* CaYIr3Rh in #160: PBEsol DOS near EF (about ±0.4 eV) 0.772 states/eV per atom, Hill shear modulus 75.46 GPa, aggregate Young's modulus Y (VRH) 200.1 GPa, maximum zone-centre vibrational frequency of the computational cell 242.0 cm⁻¹, energy of mixing ΔE_mix (reference states: CaYIr4 and CaYRh4, both in space group F-43m) -8.215 meV atom⁻¹, Hill-averaged Poisson ratio 0.326
* rhombohedral Bi in R-3m: HSE06 (remark: doubtful) DOS near EF (about ±0.4 eV) 0.131 states/eV per atom